When the (20-1) face of Ta2Au6Al in No. 12 is calculated with DFT-r2SCAN, the E_vac − EF is 5.02 eV.